Simulation summary

Q: What does ωB97X-D3(BJ) give for the product complex of the gas-phase ligand exchange In(CH3)3 + SiH2I2 → In(CH3)2I + SiH2ICH3 (singlet)?
A: The entropy difference ΔS vs. free reactants (298 K, 1 bar) is -171.1 J/(mol K), the r(In–I) for the extra bond linking the two reactants is 3.02 angstrom, the Mayer bond index of the additional In–I bond joining the two reactants is 0.32 and the sum of Hirshfeld charges on the atoms of the first reactant is 0.05 e.

Task: estimate the LDA on PBEsol geometries result for randomly placed Pd atoms on Si sites in PdSi (space group Pnma) (6.2 per 100 lattice sites, or 12% of the Si sites) (remark: a cell changed shape, which a film might not allow).
Answer: DOS at EF 0.29 states/(eV atom)

Q: What does PBE0-D3(BJ) give for the gas-phase reaction Cr(CO)5(NCMe) → Cr(CO)5 + MeCN (NCMe: acetonitrile) (remark: this method missed its lab check)?
A: The BDE_298 is 129.4 kJ mol⁻¹ and the ΔS_rxn at 298 K and 1 bar is 158 J/(mol K).

Q: What does ωB97M-V/C-PCM//B3LYP-D4 give for Si–Ge bond cleavage in SiH₂(GeH₃)-GeH₃ (SiGe cluster model) by HF with acetic acid in aqueous solution (3 further explicit waters, etchant at 1 mol/L, its parts already together, associative path) (remark: this method missed its lab check)?
A: The Gibbs energy change ΔG for forming the prereaction complex from the separated reactants at 25 °C is 53.4 kJ mol⁻¹, the free energy of TS1 with respect to the isolated reactants at 25 °C (Si–F formation with 2 H transfers) is 87.6 kJ mol⁻¹, the free energy of intermediate 1 (adduct) at 25 °C with respect to the separated reactants is 88.2 kJ mol⁻¹, the ΔG(separated reactants → Int2) at 25 °C, with the bond cleaved and a new substituent on the central atom is 107.3 kJ mol⁻¹ and the G(product complex) − G(separated reactants) at 25 °C is -37.7 kJ mol⁻¹.

Q: What does r²SCAN give for a Zn atom (bonded to 4 O; to 5 O without the defect; 3.51 Å from the defect) at an O vacancy (charge 0; the missing O was bonded to 1 In, 2 Ga and 1 Zn; nearest metals Ga at 1.6 Å, In at 1.6 Å, Zn at 1.9 Å, Ga at 3.2 Å and Ga at 3.2 Å) in In-Ga-Zn oxide (amorphous, 1:2:1 metal atomic ratio) (remark: such values missed their lab check; a learned potential made the glass; includes a lasting rearrangement of the glass; the sign means little, as η is near 1)?
A: The ⁶⁷Zn quadrupolar coupling constant C_Q is 25.6 MHz and the electric field gradient asymmetry parameter is 0.94.

Q: What does r²SCAN-D4/SMD//B3LYP-D4 with no outer waters and a literature proton hydration energy give for the aqueous equilibrium [ReO3(OH)(H2O)] ⇌ [ReO4]⁻ + H2O + H⁺ (remark: the same calculation in ωB97M-V/SMD missed its lab check; the method's mean absolute error on like measurements is 4.0 log units)?
A: The −log Ka at 25 °C is -9.4.

Task: estimate the GGA-PBEsol result for the (213̄3) twin boundary in hcp Zr (remark: the same calculation in r2SCAN missed its lab check; may depend on the cell's size).
Answer: GB energy 0.603 J/m^2

Task: estimate the PBE0-D3(BJ)//ωB97X-D3(BJ) result for the gas-phase ion-pair formation e⁻ + AuMe(N2) → AuMe⁻ + N2⁺ + e⁻ (remark: not checked against measurements).
Answer: minimum energy thermochemically required for the reaction at 0 K 15.78 eV

Task: estimate the r²SCAN+rVV10//rev-vdW-DF2 result for scission of surface-bound SiH₃N(CH₃)₂ into surface-bound N(CH₃)₂ and SiH₃ on the Co/Si termination of CoSi(100) (remark: the same calculation in rev-vdW-DF2 missed its lab check; it probably has a faster way to split; the slab's lower magnetic state isn't used).
Answer: activation energy (Ea) relative to the adsorbed reactant state 1.12 eV and transition-state energy referenced to the vapour-phase reactant -1.23 eV

Q: What does ωB97M-V//ωB97X-D3(BJ) give for the gas-phase dissociation AlCl2(SMe)⁺ → AlCl2 + SMe⁺ (remark: not checked against measurements)?
A: The 0 K dissociation energy is 3.70 eV.

Task: estimate the r²SCAN on PBEsol geometries result for antisite disorder in NbSi2 (space group P6222) (long-range order parameter 0.76, where 1 is ordered and 0 random).
Answer: estimated relative weight of Nb states in the Fermi-level PDOS 80 % and estimated relative weight of Si states in the Fermi-level PDOS 20 %

Q: What does PBEsol ΔSCF on HSE06 geometries give for a Hf atom (bonded to 6 O at 1.95 to 2.59 Å; 4.6 Å from the defect's centre; 1.7 Å into the amorphous HfO2 from the interface) at interstitial H (charge +1; 1.7 Å into the amorphous SiO2 from the interface) in a stack of amorphous HfO₂ film on amorphous SiO₂ (remark: atoms' shifts narrowly missed their lab check; one small model of the interface; the frozen core made Hf's shifts 21% too large in test molecules)?
A: The Hf 4f core-level shift with respect to the mean binding energy in the interior of a-HfO₂ without the defect is 0.46 eV, the initial-state contribution to the Hf 4f core-level shift relative to the mean line position inside defect-free amorphous HfO₂ is 0.34 eV and the final-state contribution to the Hf 4f core-level shift relative to the mean line inside defect-free amorphous HfO₂ is 0.12 eV.

Q: What does r²SCAN-D4/SMD//B3LYP-D4 give for the reaction of aqueous OH⁻ with Si(SiH₃)₃-F (a cluster model of Si after halogen etching) that breaks the Si-F bond (4 further explicit waters, etchant at 1 mol/L, associative path) (remark: this method missed its lab check)?
A: The Gibbs energy change ΔG for forming the prereaction complex from the separated reactants at 25 °C is 16.1 kJ mol⁻¹, the free energy of the adduct intermediate relative to the isolated reactants at 25 °C is -18.0 kJ mol⁻¹, the G_rel(TS2) at 25 °C (Si–F bond rupture, isolated reactants = 0) is 1.7 kJ mol⁻¹ and the G(product complex) − G(separated reactants) at 25 °C is -35.9 kJ mol⁻¹.

Task: estimate the transition-state theory on ωB97M-V//PBE0-D3(BJ) result for the gas-phase reaction Mo(MeCp)(CO)2(NO) + H2 → MoH(CO)2(NO) + MeCpH (remark: not checked against measurements; the saddle lies below the separated products; oxidative addition wasn't searched).
Answer: log10(k_obs/s⁻¹) under pseudo-first-order conditions, 100 Pa co-reactant, 200 °C -23.1, log10(k_obs/s⁻¹) under pseudo-first-order conditions, 100 Pa co-reactant, 300 °C -18.1 and log10(k_obs/s⁻¹) under pseudo-first-order conditions, 100 Pa co-reactant, 400 °C -14.8

Task: estimate the RPBE//r²SCAN+rVV10 result for the etch step *Ru + *F → RuF(g) (the Ru is an adatom, and takes F from the terrace) on Ru(0001) with 1.0 F/nm² on the terrace (1.01 nm² cell) (remark: not checked against measurements; its electronic state is in doubt; the open-shell product is less sure; the saddle may be that of another motion).
Answer: effective activation energy Ea,eff (largest uphill climb from any state to a later one, desorption included) 4.06 eV

Task: estimate the r²SCAN result for the polar Pca2₁ phase of Hf₀.₅Zr₀.₅O₂ with 6.25 cat.% Ge (clamped to the polar phase's (001) plane at -1% biaxial strain, in its own lowest orientation, one quasi-random Hf15Zr15Ge2O64 cell) (remark: not checked against measurements).
Answer: pseudocubic lattice parameter, shortest axis 4.978 angstrom, intermediate pseudo-cubic cell parameter 5.094 angstrom and largest of the three pseudocubic cell lengths 5.249 angstrom